Calculated properties

Q: What does PBEsol on HSE06 geometries give for Ge on Si's site next to a vacancy of Si in diamond cubic Si [Fd-3m] (charge +1, spin 1/2, about Cs symmetry, nucleus: Si with 3 Si at 2.34 to 2.37 Å and 1 Ge at 2.40 Å, 5.99 Å from the atom with the most spin) (remark: sensitive to the k-mesh)?
A: The net spin on the atom (in its Voronoi cell) is 0.036 electrons.